initially bare Ge(100), with buckled dimers (p(2×2)), after adsorbing 4.7 I per nm², 1.28 nm² cell; HSE06//r2SCAN+rVV10 (remark: r2SCAN+rVV10 missed its lab check on level shifts); vacuum-level shift ΔE$_{vac}$ from the unmodified surface, with the slab-interior potential as reference: 0.71 eV